DFT results

Within r²SCAN, Al2 Mn1 Rh1 (P4/mmm, No. 123) is found to have a C_abs/V of a small sphere in water (400–700 nm) of 17 μm²/μm³ and a C_abs/V of a small sphere in water (700–1350 nm) of 4.9 μm²/μm³.
Within r²SCAN+rVV10, As6 Pa1 Rb3 U2 (C2/m, No. 12) is found to have a DOS effective mass md* of the conduction band of 20 m₀, a NC (300 K) of 2.3e+21 cm^-3, a gap to the next-higher conduction band in the same spin channel of 0.00 eV, an effective mass of a hole (m*h) of 2.4 m₀, a hole DOS mass mdh of 7.4 m₀ and an effective density of states in the valence band at 300 K of 5.1e+20 cm^-3.
CrAsO4 (I41md) was studied in r²SCAN+U, where its shear modulus μ equals 122 GPa, its E-modulus equals 309 GPa, its Poisson's ratio equals 0.27, its volumetric mass density equals 5.51 g/cc, its bulk modulus (K) equals 218 GPa and its universal anisotropy equals 2.6.
Cs2 Se4 Si1 Zn1 (Fddd, No. 70) was studied in HSE, where its calculated energy band gap equals 3.50 eV.